formula	symmetry	system	method	result	expt.
berndtite (stannic sulfide)	P-3m1, no. 164	(0001) in-plane biaxial strain of +1%	PET-OMat-S+D3(BJ) (machine-learned potential)	lowest zone-centre optic mode frequency (negative when imaginary) 197.6 cm⁻¹	-
Cs2SnBr4Cl2	I4/mmm	-	GGA-PBEsol	incompressibility 11 GPa	-
α-Zr	P63/mmc	at 4 GPa	optB86b-vdW	DOS within ~0.2 eV of E_F 1.009 states/eV per atom; average Fermi velocity 3.437 10⁵ m/s	-
AlSb	F-43m	-1.5% biaxial strain in the (110) plane	GGA-PBEsol	incompressibility 58 GPa	unstrained AlSb (zincblende, F-43m): bulk modulus 57 GPa (EDXD)
Pt	Fm-3m	+3% biaxial strain in the (001) plane, other dimensions held	GGA-PBE	DOS within ~0.2 eV of E_F 2.035 states/eV per atom; average Fermi velocity 3.728 10⁵ m/s; Drude plasma energy ħω_p averaged over directions 8.006 eV; Drude ħω_p (ab-plane component) 7.985 eV; ħω_p,c 8.050 eV; (ρλ)_avg over directions 3.786 10⁻¹⁶ Ω m²	unstrained Pt (Fm-3m): plasma energy 6.6 eV (300 K, infrared Drude fit); unstrained Pt (fcc, Fm-3m): plasma energy 5.15 eV (optical)
CaMg2	P6/mmm, no. 191	-	GGA-PBEsol	calculated energy gap 0.00 eV	-
Pd2Si	Fm-3m	-	DFT-LDA	lowest zone-centre optic mode frequency (negative when imaginary) 199.2 cm⁻¹	-
Al2GaP2As	I-4m2, no. 119	-	GGA-PBEsol	lowest zone-centre optic mode frequency (negative when imaginary) 90.92 cm⁻¹; mean κ_lat (T = 300 K) 38.31 W m-1 K-1; in-plane (⊥ c) lattice thermal conductivity at 300 K 43.16 W m-1 K-1; mean phonon thermal conductivity κ_ph at 300 K, excluding phonon-isotope scattering 39.10 W m-1 K-1	-
antifluorite Li2Te	Fm-3m	-	PBE0	calculated min. direct gap 4.693 eV	-
Hf3CN2	P-3m1, no. 164	-	PET-MAD-S 1.6 (machine-learned potential)	incompressibility 218 GPa	-
B2SbP	P-4m2, no. 115	-	GGA-PBEsol	mean κ_lat (T = 300 K) 185.8 W m-1 K-1; in-plane (⊥ c) lattice thermal conductivity at 300 K 212.4 W m-1 K-1; κ_ph ∥ c at 300 K 132.4 W m-1 K-1; mean phonon thermal conductivity κ_ph at 300 K, excluding phonon-isotope scattering 240.9 W m-1 K-1	-
Na2LiY3S6	C2/m, no. 12	-	GGA-PBEsol	mass density 3.321 g/cm³; mean NN distance 2.736 Å; length of lattice vector a 6.784 Å; lattice constant b 11.75 Å; lattice constant c 6.810 Å; angle β between the conventional lattice vectors a and c 109.4 deg	-